{"formula": "LaCuSb2O7Cl", "sg": "P4/mmm", "case": "at 3 GPa", "xc": "GGA-PBEsol", "remark": "doubtful: the average over energy may be far from the value at the Fermi level itself, and can even change the other way", "average DOS within approximately ±0.4 eV of the Fermi level [states/eV per atom]": 0.479}
{"formula": "Ga4GeSTe6", "sg": "P-3m1", "xc": "DFT-LDA", "average DOS within approximately ±0.4 eV of the Fermi level [states/eV per atom]": 0.443}